Calculated properties

According to PBEsol ΔSCF on r2SCAN+rVV10 geometries, an N atom (bonded to H and 2 C, and to Si of the surface) of intact adsorbed HNMe2 on amorphous SiO2 bearing 4.1 fluorine atoms per square nanometer (surface coverage 0.69 nm⁻²) (remark: its lab check passed, but had no case like this; one small patch, and a learned potential made the glass; the surface is metastable, as it has a lower form) has a N 1s core ionization energy (relative to the vacuum level of the surface with no adsorbate, calibrated using one experimental peak) of 407.01 eV. According to RPBE ΔSCF on r2SCAN+rVV10 geometries, an N atom (bonded to 3 F, and to W of the surface) of intact adsorbed NF3 on clean W(110) surface (surface coverage 0.88 nm⁻²) (remark: its lab check passed, but had no case like this; at best metastable, as a reacted form is lower) has a BE(N 1s) relative to the Fermi edge with single-line experimental calibration of 404.63 eV. According to PBEsol ΔSCF on r2SCAN+rVV10 geometries, a surface N atom (bonded to 3 H and Al; donating 2 H bonds to Cl, donating an H bond to N; 0.1 Å above the adsorbate-free surface's top heavy atom) beside the adsorbed product of the step N-H* + TiCl4 → N-TiCl3* + HCl on AlN(10-10), with one NH2 on each top Al and one H on each top N (coverage 1.08 per nm²) (remark: its lab check passed, but had no case like this; the product may have lower forms) has a N 1s core ionization energy (relative to the vacuum level of the surface with no adsorbate, calibrated using one experimental peak) of 403.92 eV and a XPS chemical shift of N 1s from the substrate component of 2.97 eV. At the HSE06 ΔSCF on r2SCAN+rVV10 geometries level, an N atom (bonded to 3 Si, and to Ge of the surface) of intact adsorbed trisilylamine on clean Ge(100)-p(2×2) surface with asymmetric dimers (surface coverage 0.78 nm⁻²) (remark: its lab check passed, but had no case like this; at best metastable, as a reacted form is lower) shows a N 1s core ionization energy (relative to the vacuum level of the surface with no adsorbate, calibrated using one experimental peak) of 403.57 eV. At the PBEsol ΔSCF on r2SCAN+rVV10 geometries level, a surface N atom (bonded to 5 Ti, and to Ga of the adsorbate; 0.1 Å below the adsorbate-free surface's top heavy atom) beside the adsorbed product of the step GaMe3 → GaMe2* + Me* on bare TiN(100) (coverage 0.86 per nm²) (remark: its lab check passed, but had no case like this; the program warned about the relaxation's electronic state; the product may have lower forms) shows a BE(N 1s) relative to the Fermi edge with single-line experimental calibration of 397.22 eV and a XPS chemical shift of N 1s from the substrate component of -0.21 eV. At the PBEsol ΔSCF on r2SCAN+rVV10 geometries level, an N atom (in C4H13HfN2O; bonded to 2 C and Hf, and to Ga of the surface) of the adsorbed product of the step O-Hf(NMe2)3* + H2O → O-Hf(NMe2)2(OH)* + HNMe2 (earlier: Hf(NMe2)4 binds at O-H and loses NMe2 as HNMe2) on amorphous InGaZnO4 with 6.9 OH per nm² (coverage 0.86 per nm²) (remark: its lab check passed, but had no case like this; one small patch, and a learned potential made the glass; the surface is metastable, as it has a lower form; the product may have lower forms) shows a N 1s core ionization energy (relative to the vacuum level of the surface with no adsorbate, calibrated using one experimental peak) of 403.72 eV. At the PBEsol ΔSCF on HSE06 geometries level, an added N atom (bonded to 2 H at 1.01 Å and 1 Si at 1.70 Å; 2.0 Å into the amorphous SiO2 from the interface) at a Si dangling bond (backed by two O and one Si) with added NH2 (charge 0; 1.7 Å into the amorphous SiO2 from the interface) in a stack of SiO2 on (110)-oriented Si (remark: atoms' shifts narrowly missed their lab check; one small model of the interface) shows a N 1s BE (vs. Si VBM, calibrated to one measured peak) of 397.88 eV. According to PBEsol ΔSCF on r2SCAN+rVV10 geometries, an N atom (bonded to O and Co, and to 3 Mo of the surface) of intact adsorbed Co(CO)3(NO) on clean Mo(110) surface (surface coverage 0.89 nm⁻²) (remark: its lab check passed, but had no case like this) has a BE(N 1s) relative to the Fermi edge with single-line experimental calibration of 399.21 eV.